Calculated properties

La₂Zr₃O₉ (space group C2/m)
functional: G0W0@r2SCAN
bandgap calculated with G0W0: 5.31 eV

ZnGaAsS (space group R3m), against: water
functional: G0W0@r2SCAN
bandgap calculated with G0W0: 1.72 eV

MgCd₂Te₃ (space group Cc)
functional: G0W0@r2SCAN
bandgap calculated with G0W0: 2.53 eV